{"formula": "orthorhombic MgCdSeTe", "sg": "No. 24", "xc": "optB88-vdW", "remark": "doubtful: it includes the strain energy of another functional's geometry", "ΔH_f [eV atom⁻¹]": -0.81}
{"formula": "rhombohedral Mg₄NiCu₂", "sg": "No. 166", "xc": "PBEsol", "ΔH_f [eV atom⁻¹]": -0.04}